Calculated properties

Hf2Mo3Cr (space group No. 166), Fe_Cr defect, 1 in 4 by vdW-DF2 → DOS near EF (about ±0.4 eV) 0.746 states/eV per atom, spin polarization near EF 2.24 %, total magnetization of the cell 0.456 Bohr magnetons, highest spin moment of any atom 0.548 Bohr magnetons
zinc silicate phase II by HISS → theoretical largest energy gap near the Fermi level 5.738 eV, theoretical electronic gap between occupied and empty levels 5.738 eV; vs experiment: Zn2SiO4 (willemite, R-3): band gap = 5.4 eV
CaTiP2O8 (space group No. 12) by optB86b-vdW → theoretical largest energy gap near the Fermi level 2.442 eV, theoretical electronic gap between occupied and empty levels 2.442 eV
BaSr3Zn2 (space group C2/m), (110) surface, 8.6 Å film by DFT-r2SCAN → ⟨dNN⟩ 3.007 angstrom, film thickness measured between the outermost atomic centers 7.469 angstrom, minimum atomic pair distance r_min 2.480 angstrom
In5Ga3P4As4 (space group No. 160), Si_P defect (site 3 of 4), 1 in 12 by r2SCAN+D3(BJ) → substitution energy 1.95 eV
Mg2Rh (space group No. 139) by SevenNet-l3i5 (machine-learned potential) → formation enthalpy -0.43 eV per atom
RbH2SeI (space group Pmma), Cl substituting for I, 12.5% Cl by DD-r2SCANH → theoretical largest energy gap near the Fermi level 6.131 eV, theoretical electronic gap between occupied and empty levels 6.131 eV
TiSn3S5Se3 (space group P1) by DFT-r2SCAN (remark: doubtful: the average over energy may be far from the value at the Fermi level itself, and can even change the other way) → DOS near EF (about ±0.4 eV) 0.214 states/eV per atom
NaAgC2 (space group No. 123) by DFT-r2SCAN → theoretical smallest direct gap 1.900 eV
MgAl11N8As4 (space group Cm), close pair by r2SCAN+D3(BJ)-ATM → DOS near EF (about ±0.4 eV) 0.080 states/eV per atom, binding energy Eb of the defect pair (negative for attraction) 1.003 eV
BaSrSb2O7 (space group No. 38) by MACE-MPA-0 (machine-learned potential) → atomic volume 15.3 A^3/atom
Mg2HfZn3 (space group P4/mmm) by DFT-PBEsol → lowest ω_opt(Γ) (< 0 if imaginary) 86.16 cm^-1
ilmenite nickel(II) titanate (space group No. 148), Cu_Ni defect, 25% Cu by DFT-r2SCAN (remark: not the ground state) → lattice constant a 5.028 angstrom, c lattice constant 13.74 angstrom, mean dopant-site bond length (CN = 6) 2.083 angstrom, change in average atomic volume 0.277 %
MnFe4PtNi4 (110) (space group No. 99), 7.2 Å film by DFT-r2SCAN → DOS near EF (about ±0.2 eV) 0.769 states/eV per atom, spin polarization near EF -58.21 %, highest spin moment of any atom 4.318 Bohr magnetons
SrRhGa3 (100) (space group No. 107), 6.5 Å film by HSEsol → DOS near EF (about ±0.2 eV) 0.522 states/eV per atom
scandium oxychloride (space group No. 59), atomically thin sheet, 2 layers by HISS (remark: doubtful) → electron effective mass 1.15 m₀
ordered Mg0.5Zn0.5Ni2 (space group No. 216), In_Zn defect, 1 in 4 by optB86b-vdW → DOS near EF (about ±0.4 eV) 0.968 states/eV per atom
Li2PdBr6 (space group No. 162), atomically thin sheet, 2 layers by vdW-DF2 → theoretical Eg 0.85 eV
Ge5Si (space group R32) by DFT-r2SCAN → lattice constant a 6.865 angstrom, c lattice constant 19.66 angstrom
Sc3Rh2Cu (space group No. 10) by DFT (LDA) → DOS near EF (about ±0.4 eV) 0.612 states/eV per atom
HfPt3S3Se5 (space group No. 8), V_Pt⁰ defect (site 2 of 3), 24-atom cell by r2SCAN+D3(BJ) → theoretical electronic gap between occupied and empty levels 0.000 eV
fergusonite gadolinium tantalate (space group No. 15), S_O defect (4-fold site), 1 in 16 by HISS → theoretical largest energy gap near the Fermi level 5.462 eV, theoretical electronic gap between occupied and empty levels 5.462 eV, total magnetization of the cell 28 Bohr magnetons, highest spin moment of any atom 6.940 Bohr magnetons
InSiS3 (space group No. 12), atomically thin sheet, 1 layer by mTASK → electron effective mass 0.69 m₀
MnZnTi2O6 (space group No. 146), In_Zn defect, 1 in 4 by DFT-HSE06 (remark: doubtful: it includes the strain energy of another functional's geometry) → substitution energy 1.68 eV